Relaxed structures from a DFT study of these cases:
- an N vacancy with added H near the interface of Al2O3 on GaN(0001)
- an N vacancy near the interface of Al2O3 on GaN(0001)

They can include metastable forms and reference structures, such as a clean host or a free molecule. Learned potentials proposed many of the starting structures, and made any amorphous part.

A periodic cell (Al52Ga75H4N74O79, charge +3), relaxed in HSE06:
284
Lattice="11.4785 0 0 -0.4415 11.47 0 -0.3313 -0.3754 23.6772" pbc="T T T"
N 3.477 0.915 0
N 7.905 5.524 0.041
N 8.782 2.481 0.135
N 2.572 4.029 0.105
N 0.841 10.113 0.066
N 0.375 1.716 0.217
N 10.993 4.805 0.166
N 4.787 6.286 0.186
N 7.006 8.579 0.156
N 3.949 9.381 0.211
N 6.579 0.202 0.25
N 1.717 7.088 0.27
N 10.087 7.853 0.291
N 9.201 10.911 0.302
Ga 5.206 1.516 0.697
Ga 2.195 2.218 0.721
Ga 7.399 3.771 0.691
Ga 10.51 3.03 0.804
Ga 4.355 4.495 0.772
Ga 1.265 5.274 0.822
Ga 9.608 6.036 0.818
Ga 6.595 6.781 0.781
Ga 3.514 7.596 0.835
Ga 5.712 9.857 0.836
Ga 2.59 10.654 0.76
Ga 11.006 11.367 0.818
Ga 8.338 0.753 0.864
Ga 0.375 8.386 0.852
Ga 8.724 9.107 0.89
N 5.197 1.499 2.681
N 2.119 2.255 2.69
N 7.405 3.784 2.689
N 4.317 4.54 2.727
N 6.542 6.837 2.741
N 2.552 10.677 2.723
N 11.403 -0.041 2.761
N 8.3 0.742 2.791
N 10.509 3.024 2.751
N 1.236 5.317 2.76
N 9.617 6.069 2.764
N 3.447 7.612 2.771
N 0.36 8.384 2.787
N 8.733 9.141 2.815
N 5.663 9.906 2.771
Ga 3.44 0.995 3.345
Ga 5.648 3.273 3.342
Ga 6.516 0.238 3.366
Ga 0.36 1.752 3.373
Ga 8.727 2.537 3.376
Ga 2.556 4.032 3.361
Ga 10.945 4.809 3.388
Ga 7.848 5.554 3.372
Ga 4.774 6.324 3.36
Ga 1.679 7.099 3.394
Ga 10.06 7.855 3.393
Ga 6.965 8.62 3.406
Ga 3.882 9.412 3.363
Ga 0.802 10.17 3.404
Ga 9.184 10.934 3.404
N 6.495 0.258 5.32
N 3.401 1.021 5.312
N 0.323 1.772 5.345
N 8.707 2.544 5.339
N 5.616 3.304 5.306
N 2.515 4.066 5.323
N 10.917 4.832 5.346
N 7.831 5.592 5.333
N 4.742 6.359 5.32
N 10.034 7.878 5.348
N 3.851 9.437 5.319
N 1.642 7.12 5.35
N 6.946 8.659 5.355
N 0.759 10.187 5.358
N 9.156 10.95 5.365
Ga 5.166 1.527 5.936
Ga 4.284 4.574 5.925
Ga 6.508 6.871 5.948
Ga 3.419 7.649 5.913
Ga 5.617 9.948 5.944
Ga 2.528 10.71 5.945
Ga 11.355 -0.007 5.984
Ga 8.256 0.757 5.954
Ga 2.084 2.295 5.963
Ga 10.47 3.054 5.957
Ga 7.373 3.816 5.952
Ga 1.194 5.337 5.965
Ga 9.589 6.102 5.977
Ga 0.309 8.4 5.954
Ga 8.718 9.157 5.972
N 8.225 0.764 7.925
N 5.126 1.55 7.89
N 2.049 2.342 7.948
N 10.444 3.079 7.926
N 7.343 3.838 7.912
N 4.239 4.605 7.886
N 9.569 6.124 7.948
N 6.486 6.909 7.906
N 3.387 7.68 7.873
N 0.286 8.413 7.925
N 8.712 9.163 7.941
N 5.592 9.979 7.902
N 2.493 10.734 7.904
N 11.329 0.005 7.984
N 1.151 5.379 7.96
Ga 1.635 7.174 8.437
Ga 3.371 1.047 8.53
Ga 0.281 1.82 8.526
Ga 8.669 2.556 8.517
Ga 5.561 3.331 8.501
Ga 7.794 5.625 8.54
Ga 4.706 6.392 8.452
Ga 6.917 8.711 8.512
Ga 3.828 9.464 8.497
Ga 0.757 10.172 8.531
Ga 9.085 10.951 8.54
Ga 6.439 0.298 8.552
Ga 2.49 4.136 8.566
Ga 10.859 4.85 8.593
Ga 10.025 7.888 8.611
N 5.505 3.363 10.446
N 4.663 6.423 10.379
O 1.67 7.242 10.419
N 3.78 9.486 10.444
N 6.373 0.357 10.52
N 3.3 1.074 10.49
N 0.243 1.802 10.543
N 8.643 2.568 10.455
N 7.747 5.65 10.505
N 6.895 8.773 10.464
N 0.73 10.139 10.521
N 2.428 4.236 10.594
N 10.829 4.843 10.605
N 10.035 7.865 10.597
N 9.077 10.946 10.566
Ga 11.311 -0.028 10.819
Ga 7.292 3.842 11.012
Ga 6.403 6.961 10.972
Ga 2.021 2.385 11.07
Ga 4.268 4.684 11.079
Ga 3.472 7.728 11.082
Ga 5.54 10.035 11.1
Ga 2.475 10.744 11.095
Ga 8.159 0.809 11.154
Ga 5.027 1.63 11.162
Ga 10.35 3.041 11.161
Ga 1.059 5.51 11.161
Ga 8.661 9.137 11.15
Ga 9.49 6.101 11.279
Ga 0.226 8.42 11.422
O 0.558 6.66 12.599
H 8.121 0.812 12.699
O 7.166 3.465 12.815
O 6.268 7.355 12.762
O 1.799 2.524 12.911
O 4.574 4.815 12.934
O 3.659 7.575 12.899
O 5.152 10.077 12.908
O 4.562 1.999 12.996
O 8.78 8.673 13.011
O 2.433 10.812 12.969
O 10.2 2.813 13.085
O 9.009 6.02 13.103
O -0.002 9.466 13.075
Al 7.767 7.299 13.616
Al 5.509 3.369 13.724
Al 0.299 2.353 13.841
Al 5.112 8.453 13.816
Al 8.431 2.775 13.911
Al 3.839 6.125 13.915
O 0.055 0.56 14.024
Al 0.986 10.736 14.019
Al 3.961 10.933 14.024
Al 10.16 8.939 14.097
Al 3.011 2.296 14.254
Al 0.474 6.395 14.358
O 8.627 1.169 14.755
O 11.052 4.93 14.814
O 2.241 6.105 14.768
O 6.732 8.69 14.838
Al 9.233 5.465 14.87
O 3.095 0.669 15.043
O 6.615 2.742 15.011
O 4.095 3.547 15.019
O 10.556 7.486 15.021
O 4.034 9.406 14.99
O 7.643 6.305 15.11
O 4.944 6.834 15.071
O 5.464 0.362 15.181
Al 10.145 0.363 15.179
O 9.368 10.115 15.175
O 1.357 2.609 15.277
O 8.729 3.834 15.292
Al 7.014 0.994 15.557
O 0.933 10.062 15.573
Al 7.843 9.56 15.912
Al 6.459 7.294 16.012
Al 4.215 0.674 16.446
Al 2.373 6.369 16.548
O 10.684 1.257 16.599
Al 7.423 3.444 16.599
Al -0.285 4.874 16.596
O 7.156 10.974 16.582
Al 4.404 3.88 16.721
Al 4.047 9.077 16.69
Al 0.856 1.946 16.813
O 9.613 5.723 16.848
O 0.69 6.244 16.873
O 2.555 8.101 16.913
O 8.171 8.135 16.854
Al 9.841 7.5 17.044
Al 1.093 9.218 17.023
O 6.873 1.791 17.176
O 4.067 2.225 17.337
O 6.039 4.418 17.324
O 5.402 8.04 17.323
O 3.282 5.11 17.4
O 0.05 3.408 17.504
O -0.58 8.856 17.475
O 4.001 10.708 17.492
O 8.745 3.612 17.877
Al 9.898 2.291 17.95
Al 7.366 0.41 18.081
O 1.758 1.246 18.109
O 8.866 0.998 18.632
O 1.696 9.823 18.605
Al 9.127 5.248 18.674
O 9.803 7.109 18.912
Al 3.468 2.277 19.047
Al 5.163 7.664 19.054
Al 10.371 9.253 19.146
Al 5.967 4.635 19.214
O 6.018 10.893 19.238
Al 1.672 -0.074 19.317
O 2.223 3.604 19.333
O 4.735 5.989 19.348
O -0.486 10.941 19.35
O 10.811 4.906 19.373
Al 3.023 5.266 19.378
O 1.76 6.583 19.438
O 3.844 8.783 19.431
O 8.793 10.034 19.419
Al 4.195 10.623 19.411
O 10.841 2.068 19.486
Al 0.415 3.472 19.494
O 3.525 0.579 19.681
O 4.902 3.271 19.67
O 7.612 5.168 19.666
Al 2.032 8.379 19.701
Al 10.053 0.433 19.77
Al -0.123 6.602 19.797
O 6.561 8.143 19.928
Al 7.183 9.733 19.897
O 0.18 8.414 20.099
O 1.679 -0.287 21.194
O 6.805 2.102 21.342
O 0.614 3.67 21.345
O 3.145 5.109 21.285
O 9.398 0.632 21.433
O 4.074 10.59 21.358
O 5.878 4.788 21.515
O 10.8 6.279 21.529
O 2.106 8.628 21.498
O 3.486 2.295 21.557
Al 5.321 2.956 21.604
O 9.036 3.854 21.587
Al 3.268 0.452 21.723
Al 7.673 5.139 21.663
O 8.075 6.931 21.707
O 4.896 7.629 21.741
O 7.296 9.78 21.659
O 10.108 9.264 21.76
Al 0.549 9.586 21.811
Al 8.405 2.141 21.934
Al 2.319 3.649 21.911
Al 6.69 8.084 21.898
Al 10.66 4.52 21.985
Al 4.547 5.894 22.014
Al 3.731 8.985 22.044
Al 9.688 7.522 22.142
Al 8.829 10.471 22.168
H 6.28 -0.206 22.908
H 0.014 1.32 22.876
H 1.383 6.745 22.93
N 5.309 2.896 23.662

A periodic cell (Al52Ga75H4N75O79), relaxed in r2SCAN:
285
Lattice="11.4785 0 0 -0.4415 11.47 0 -0.3313 -0.3754 23.6772" pbc="T T T"
N 7.92 5.51 0.038
N 0.836 10.098 0.022
N 8.791 2.468 0.123
N 2.584 4.01 0.074
N 11.006 4.786 0.125
N 7.005 8.567 0.138
N 6.581 0.188 0.229
N 0.379 1.693 0.19
N 4.789 6.278 0.168
N 1.727 7.07 0.24
N 3.951 9.382 0.173
N 10.091 7.835 0.283
N 9.192 10.884 0.299
Ga 5.203 1.495 0.672
Ga 2.196 2.2 0.699
Ga 7.412 3.752 0.682
Ga 2.584 10.64 0.726
Ga 10.522 3.013 0.78
Ga 4.36 4.485 0.759
Ga 1.273 5.251 0.797
Ga 9.63 6.011 0.806
Ga 6.602 6.765 0.765
Ga 3.521 7.592 0.808
Ga 0.384 8.369 0.824
Ga 5.712 9.84 0.82
Ga 11.006 11.34 0.794
Ga 8.342 0.739 0.853
Ga 8.725 9.079 0.885
N 5.207 1.453 2.656
N 2.134 2.21 2.664
N 10.527 2.978 2.725
N 7.42 3.738 2.673
N 4.331 4.498 2.711
N 1.253 5.27 2.735
N 6.554 6.793 2.723
N 3.459 7.572 2.743
N 2.562 10.633 2.692
N 10.977 11.38 2.735
N 8.31 0.699 2.777
N 9.638 6.02 2.751
N 0.378 8.338 2.758
N 8.745 9.092 2.805
N 5.672 9.863 2.755
Ga 3.451 0.944 3.335
Ga 5.662 3.223 3.332
Ga 6.528 0.193 3.363
Ga 0.374 1.7 3.359
Ga 8.747 2.491 3.372
Ga 2.569 3.981 3.357
Ga 10.965 4.755 3.386
Ga 7.862 5.507 3.361
Ga 4.784 6.283 3.352
Ga 1.694 7.052 3.385
Ga 10.082 7.808 3.388
Ga 6.976 8.574 3.401
Ga 3.888 9.367 3.359
Ga 0.817 10.119 3.396
Ga 9.2 10.887 3.393
N 6.518 0.185 5.31
N 3.422 0.94 5.292
N 0.346 1.692 5.313
N 8.738 2.472 5.324
N 5.643 3.228 5.288
N 2.539 3.983 5.311
N 10.942 4.749 5.335
N 7.848 5.518 5.311
N 4.758 6.292 5.304
N 1.663 7.044 5.329
N 10.063 7.808 5.332
N 6.966 8.587 5.339
N 3.865 9.36 5.308
N 0.784 10.108 5.338
N 9.185 10.88 5.337
Ga 5.183 1.451 5.939
Ga 4.311 4.501 5.922
Ga 6.527 6.797 5.949
Ga 3.428 7.571 5.941
Ga 5.631 9.869 5.947
Ga 11.386 -0.085 5.992
Ga 8.29 0.68 5.956
Ga 2.098 2.202 5.971
Ga 10.506 2.962 5.976
Ga 7.403 3.739 5.954
Ga 1.222 5.262 5.979
Ga 9.61 6.026 5.964
Ga 0.342 8.322 5.981
Ga 8.744 9.091 5.968
Ga 2.543 10.632 5.964
N -0.103 -0.101 7.948
N 8.278 0.661 7.905
N 5.151 1.451 7.882
N 2.065 2.199 7.93
N 10.492 2.946 7.932
N 7.386 3.736 7.904
N 4.285 4.508 7.865
N 1.191 5.259 7.941
N 9.586 6.021 7.91
N 6.513 6.813 7.891
N 3.401 7.575 7.886
N 0.323 8.311 7.928
N 8.742 9.083 7.912
N 5.61 9.876 7.889
N 2.514 10.631 7.909
Ga 6.491 0.197 8.526
Ga 8.711 2.444 8.536
Ga 5.601 3.231 8.505
Ga 2.535 3.98 8.536
Ga 7.82 5.53 8.55
Ga 4.735 6.299 8.476
Ga 6.957 8.619 8.511
Ga 3.841 9.363 8.529
Ga 3.396 0.934 8.569
Ga 0.314 1.664 8.63
Ga 10.88 4.741 8.569
Ga 1.649 7.052 8.562
Ga 10.041 7.79 8.589
Ga 0.77 10.081 8.598
Ga 9.166 10.861 8.587
N 5.568 3.247 10.441
N 4.717 6.316 10.4
N 6.946 8.669 10.442
N 6.453 0.241 10.458
N 3.355 0.94 10.523
N 8.686 2.442 10.472
N 2.537 3.979 10.495
N 10.832 4.725 10.531
N 7.771 5.543 10.507
N 1.653 7.024 10.534
N 10.034 7.756 10.536
N 3.814 9.379 10.468
N 9.162 10.848 10.537
N 0.282 1.624 10.634
N 0.771 10.021 10.551
Ga 7.345 3.728 11.025
Ga 1.166 5.224 11.013
Ga 6.446 6.875 11.025
Ga 5.59 9.932 11.049
Ga 5.119 1.487 11.133
Ga 4.307 4.56 11.056
Ga 3.43 7.594 11.074
Ga 8.232 0.653 11.165
Ga 2.059 2.217 11.184
Ga 10.407 2.926 11.157
Ga 0.309 8.242 11.24
Ga 8.721 9.071 11.159
Ga 2.495 10.623 11.19
Ga 9.515 6.011 11.261
Ga -0.565 11.24 11.278
H 8.212 0.559 12.692
O 7.215 3.398 12.835
O 0.959 5.064 12.836
O 6.386 7.399 12.787
O 4.609 4.721 12.932
O 3.765 7.552 12.887
O 5.247 10.114 12.857
O 4.857 1.693 12.982
O 1.763 2.525 13.015
O 8.934 8.784 12.994
O -0.351 10.594 13.047
O 10.255 3.038 13.098
O 9.059 6.059 13.093
O 0.216 7.867 13.113
O 2.47 10.921 13.057
Al 5.504 3.245 13.702
Al 7.915 7.456 13.653
Al 0.374 3.624 13.788
Al 5.16 8.499 13.786
Al 8.568 2.952 13.92
Al 3.934 6.109 13.9
Al 4.113 11.107 13.885
Al 0.689 6.393 13.977
Al 10.484 9.08 14.074
Al 1.007 11.112 14.22
Al 2.677 2.455 14.527
O 8.558 1.314 14.688
O 2.324 6.177 14.758
O 6.763 8.781 14.824
O -0.38 5.121 14.853
Al 9.289 5.711 14.928
O 4.099 9.537 14.921
O 0.277 0.82 14.982
O 4.032 3.501 15.017
O 6.541 2.922 15.111
O 7.634 6.391 15.129
O 4.977 6.883 15.076
O 2.847 0.792 15.178
O 10.06 7.572 15.15
O 9.366 10.219 15.191
O 5.36 0.517 15.264
Al 10.045 0.481 15.285
O 8.775 4.004 15.316
O 0.718 9.684 15.251
O 1.237 3.15 15.361
Al 6.963 1.146 15.568
Al 7.863 9.665 15.897
Al 6.476 7.394 16.015
Al 4.061 0.735 16.49
Al 0.554 1.857 16.53
Al 2.389 6.416 16.516
Al 7.442 3.588 16.595
Al 4.032 9.143 16.598
O 7.147 11.094 16.575
Al 4.421 3.91 16.702
Al -0.238 4.95 16.656
O 10.261 1.365 16.799
O 2.555 8.161 16.832
Al 9.703 7.623 16.943
Al 1.004 9.165 16.89
O 9.648 5.813 16.951
O 0.759 6.275 17.029
O 8.022 8.258 16.966
O 6.928 1.917 17.2
O 6.024 4.518 17.344
O 5.344 8.109 17.306
O 4.065 2.285 17.407
O 3.316 5.169 17.394
O -0.055 3.425 17.539
O 10.832 8.89 17.468
O 3.927 10.738 17.466
O 1.549 1.11 17.785
O 8.658 3.759 17.963
Al 7.35 0.508 18.095
Al 9.752 2.406 18.114
O 1.629 9.825 18.489
Al 9.123 5.377 18.708
O 8.687 1.166 18.93
O 9.762 7.221 19.017
Al 5.129 7.716 19.019
Al 1.579 -0.037 19.129
Al 3.583 2.371 19.146
Al 10.291 9.228 19.144
Al 5.994 4.711 19.19
O 5.949 10.944 19.198
O 2.25 3.613 19.301
Al 3.006 5.319 19.337
Al 4.134 10.668 19.344
Al 0.416 3.482 19.406
O 10.801 4.956 19.423
O 4.729 6.036 19.375
O 3.809 8.828 19.432
O 8.73 10.097 19.4
O -0.549 10.93 19.352
O 1.766 6.632 19.475
O 3.421 0.626 19.576
O 10.824 2.093 19.564
O 5.008 3.309 19.712
O 7.599 5.275 19.719
Al 2.004 8.439 19.653
Al 10.023 0.453 19.791
Al -0.117 6.654 19.801
O 6.526 8.185 19.914
Al 7.119 9.793 19.867
O 0.178 8.472 20.101
O 1.639 -0.265 21.131
O 0.635 3.686 21.305
O 3.146 5.119 21.265
O 4.037 10.647 21.303
O 6.812 2.071 21.379
O 9.44 0.629 21.494
O 3.495 2.307 21.477
O 10.828 6.31 21.549
O 2.101 8.666 21.47
Al 5.362 2.976 21.619
O 9.032 3.863 21.57
O 5.884 4.808 21.564
O 7.247 9.819 21.644
Al 3.209 0.464 21.668
Al 7.675 5.162 21.663
O 8.064 6.957 21.718
O 4.885 7.654 21.736
O 10.065 9.263 21.738
Al 0.527 9.604 21.742
Al 8.431 2.132 21.914
Al 2.319 3.66 21.876
Al 10.675 4.527 21.925
Al 6.677 8.106 21.868
Al 4.541 5.915 21.99
Al 3.724 9.022 21.994
Al 9.685 7.529 22.132
Al 8.802 10.465 22.163
H 0.015 1.29 22.846
H 6.291 -0.215 22.886
H 1.386 6.726 22.897
N 3.139 0.533 23.633
N 5.311 2.884 23.652

A periodic cell (Al52Ga75H4N75O79), relaxed in r2SCAN:
285
Lattice="11.4785 0 0 -0.4415 11.47 0 -0.3313 -0.3754 23.6772" pbc="T T T"
N 0.834 10.117 0.028
N 8.797 2.484 0.132
N 2.594 4.022 0.072
N 11.007 4.809 0.111
N 7.93 5.533 0.05
N 7.008 8.588 0.138
N 6.581 0.21 0.23
N 0.379 1.711 0.19
N 4.793 6.301 0.17
N 1.731 7.092 0.241
N 3.953 9.409 0.171
N 10.091 7.857 0.296
N 9.185 10.901 0.306
Ga 5.205 1.515 0.67
Ga 2.192 2.222 0.701
Ga 7.423 3.774 0.681
Ga 2.582 10.658 0.727
Ga 10.528 3.041 0.772
Ga 4.362 4.51 0.757
Ga 1.273 5.269 0.781
Ga 9.639 6.03 0.805
Ga 6.609 6.784 0.761
Ga 3.525 7.614 0.802
Ga 0.385 8.387 0.827
Ga 5.716 9.861 0.816
Ga 11 11.36 0.79
Ga 8.342 0.759 0.857
Ga 8.724 9.097 0.89
N 5.209 1.475 2.655
N 2.137 2.232 2.666
N 10.533 3.002 2.723
N 7.425 3.759 2.674
N 4.336 4.521 2.711
N 1.26 5.292 2.727
N 6.559 6.819 2.723
N 3.463 7.598 2.742
N 2.565 10.658 2.694
N 10.978 11.404 2.735
N 8.312 0.722 2.782
N 9.647 6.043 2.754
N 0.383 8.362 2.763
N 8.748 9.116 2.811
N 5.675 9.888 2.753
Ga 3.456 0.968 3.335
Ga 5.668 3.246 3.328
Ga 4.789 6.308 3.342
Ga 6.53 0.216 3.362
Ga 0.377 1.723 3.356
Ga 8.754 2.514 3.368
Ga 2.573 4.005 3.35
Ga 10.973 4.778 3.38
Ga 7.869 5.532 3.351
Ga 1.699 7.074 3.378
Ga 10.086 7.832 3.384
Ga 6.978 8.599 3.399
Ga 3.893 9.392 3.356
Ga 0.82 10.145 3.393
Ga 9.203 10.912 3.393
N 6.521 0.211 5.311
N 3.43 0.967 5.293
N 0.353 1.718 5.312
N 8.747 2.496 5.323
N 5.651 3.252 5.286
N 2.545 4.008 5.309
N 10.952 4.774 5.332
N 7.857 5.545 5.301
N 4.764 6.318 5.296
N 1.669 7.069 5.331
N 10.07 7.838 5.331
N 6.968 8.618 5.338
N 3.87 9.388 5.309
N 0.789 10.137 5.338
N 9.19 10.909 5.339
Ga 5.189 1.476 5.942
Ga 7.414 3.766 5.942
Ga 4.32 4.527 5.909
Ga 6.535 6.823 5.934
Ga 3.44 7.598 5.925
Ga 5.635 9.899 5.95
Ga 11.39 -0.056 5.992
Ga 8.291 0.705 5.958
Ga 2.105 2.226 5.967
Ga 10.514 2.988 5.972
Ga 1.229 5.283 5.968
Ga 9.619 6.053 5.952
Ga 0.346 8.354 5.971
Ga 8.748 9.12 5.964
Ga 2.548 10.661 5.964
N -0.097 -0.069 7.948
N 8.273 0.687 7.911
N 5.158 1.481 7.889
N 2.075 2.228 7.929
N 10.506 2.978 7.93
N 7.404 3.767 7.888
N 4.297 4.538 7.851
N 1.203 5.285 7.949
N 9.602 6.052 7.893
N 6.522 6.839 7.872
N 3.411 7.604 7.883
N 0.337 8.343 7.932
N 8.747 9.114 7.906
N 5.609 9.908 7.896
N 2.518 10.664 7.91
Ga 8.723 2.471 8.525
Ga 5.622 3.267 8.486
Ga 2.558 4.003 8.527
Ga 7.837 5.564 8.533
Ga 4.752 6.325 8.463
Ga 1.661 7.079 8.477
Ga 6.959 8.641 8.496
Ga 3.838 9.395 8.527
Ga 6.488 0.227 8.55
Ga 3.401 0.964 8.574
Ga 0.324 1.695 8.632
Ga 10.88 4.776 8.568
Ga 10.047 7.819 8.584
Ga 0.775 10.118 8.61
Ga 9.171 10.892 8.585
N 5.604 3.296 10.414
N 4.724 6.348 10.38
N 6.933 8.68 10.418
N 6.427 0.269 10.506
N 3.357 0.975 10.535
N 8.708 2.467 10.454
N 2.567 4.018 10.484
N 10.849 4.781 10.532
N 7.803 5.579 10.477
O 1.69 7.025 10.491
N 10.052 7.796 10.509
N 3.787 9.393 10.465
N 9.164 10.883 10.53
N 0.297 1.667 10.634
N 0.782 10.057 10.553
Ga 7.388 3.77 10.993
Ga 1.17 5.202 11.018
Ga 6.476 6.88 11.033
Ga 5.102 1.569 11.126
Ga 4.34 4.593 11.062
Ga 3.503 7.625 11.111
Ga 8.703 9.094 11.113
Ga 5.59 9.928 11.051
Ga 8.239 0.686 11.172
Ga 2.061 2.257 11.2
Ga 10.419 2.965 11.159
Ga 2.498 10.656 11.217
Ga 9.529 6.077 11.301
Ga -0.565 11.284 11.298
Ga 0.26 8.348 11.372
H 8.222 0.605 12.696
O 7.301 3.452 12.803
O 1.135 5.045 12.828
O 6.426 7.324 12.797
O 5.227 9.899 12.838
O 4.656 2.176 12.888
O 4.707 4.851 12.897
O 3.729 7.471 12.906
O 8.838 8.821 12.929
O 1.843 2.518 13.074
O 10.318 3.073 13.068
O 9 6.05 13.089
O -0.347 10.675 13.07
O 2.543 10.982 13.089
N 0.224 7.944 13.153
Al 5.655 3.49 13.684
Al 7.94 7.445 13.731
Al 0.457 3.624 13.79
Al 5.211 8.323 13.807
Al 8.637 2.961 13.921
Al 0.769 6.426 13.914
Al 10.358 9.046 13.948
Al 3.897 6.046 13.971
Al 4.149 10.783 13.963
Al 3.298 2.274 14.093
Al 1.022 11.226 14.253
O 8.582 1.323 14.665
O -0.397 5.303 14.741
O 5.478 0.501 14.805
O 2.33 6.153 14.835
O 6.816 8.69 14.83
O 0.244 0.925 14.929
O 4.079 3.628 15.006
Al 9.298 5.708 14.955
O 4.139 9.341 14.968
O 6.609 2.984 15.063
O 5.007 6.824 15.072
O 9.76 7.646 15.107
O 2.844 0.952 15.171
O 7.584 6.267 15.182
O 9.386 10.218 15.168
Al 10.042 0.482 15.269
O 8.89 3.96 15.337
Al 6.917 1.127 15.46
O 0.879 3.373 15.503
O 1.046 9.986 15.47
Al 7.888 9.625 15.897
Al 6.479 7.338 16.059
Al 0.5 1.884 16.477
Al -0.097 4.722 16.461
O 7.12 11.056 16.52
Al 7.465 3.569 16.579
Al 2.34 6.364 16.589
Al 4.396 3.89 16.728
Al 3.973 9.116 16.656
O 10.272 1.296 16.829
Al 3.308 0.777 16.86
O 9.696 5.77 16.93
Al 9.67 7.573 16.935
O 2.513 8.104 16.945
O 7.993 8.246 17.032
Al 1.041 9.21 16.966
O 6.892 1.892 17.113
O 0.756 6.061 17.125
O 5.314 8.087 17.322
O 6.023 4.485 17.351
O 10.859 8.822 17.431
O 3.796 10.773 17.422
O 3.952 2.332 17.508
O 3.336 5.163 17.461
O 1.631 0.941 17.608
O -0.099 3.353 17.677
Al 7.313 0.496 18.017
O 8.647 3.711 17.976
Al 9.764 2.367 18.133
O 1.637 9.828 18.58
Al 9.156 5.335 18.665
O 8.652 1.123 18.903
O 9.773 7.202 19.006
Al 5.127 7.708 19.037
Al 10.281 9.181 19.106
O 5.91 10.928 19.141
Al 1.544 -0.054 19.186
Al 6.022 4.722 19.167
Al 3.626 2.425 19.298
Al 4.094 10.669 19.311
O -0.572 10.909 19.285
O 2.23 3.6 19.379
Al 2.998 5.317 19.35
O 4.742 6.03 19.419
O 3.807 8.826 19.445
O 8.73 10.065 19.424
O 3.36 0.643 19.537
Al 0.374 3.461 19.47
O 1.758 6.622 19.526
O 10.833 2.01 19.614
O 10.744 4.914 19.567
O 7.62 5.28 19.71
Al 1.998 8.419 19.686
Al 9.978 0.395 19.777
O 5.073 3.327 19.766
Al -0.127 6.634 19.803
O 6.522 8.191 19.924
Al 7.096 9.806 19.85
O 0.158 8.468 20.113
O 1.601 -0.244 21.137
O 3.156 5.119 21.283
O 4.003 10.672 21.281
O 6.814 2.042 21.415
O 3.498 2.302 21.436
O 0.621 3.652 21.354
O 9.42 0.618 21.49
O 2.089 8.686 21.49
Al 5.407 3.003 21.648
O 9.014 3.863 21.588
O 5.908 4.828 21.607
Al 7.689 5.183 21.648
O 10.846 6.345 21.58
O 7.22 9.843 21.637
Al 3.184 0.468 21.686
O 8.07 6.978 21.723
O 4.88 7.675 21.745
Al 0.502 9.604 21.747
O 10.06 9.282 21.764
Al 8.438 2.131 21.921
Al 2.315 3.666 21.87
Al 10.661 4.551 21.887
Al 6.676 8.123 21.862
Al 4.552 5.93 21.986
Al 3.721 9.043 21.988
Al 9.688 7.547 22.143
Al 8.779 10.469 22.17
H 0.016 1.315 22.846
H 6.301 -0.186 22.886
H 1.383 6.751 22.899
N 3.135 0.554 23.635
N 5.313 2.904 23.659
